DFT results

Crystal & Space group & Case & Functional & Remark & ΔE_f [eV] \\
\hline
RuPdGaAl & No. 47 & neutral Pd vacancy, 32-atom supercell, referenced to the pure elements & DFT (PBEsol) & - & 1.48 \\
Mg2Rh4SnGe & No. 123 & neutral C interstitial, 32-atom supercell, referenced to the pure elements & HSE06 hybrid DFT & doubtful: it includes the strain energy of another functional's geometry & 3.66 \\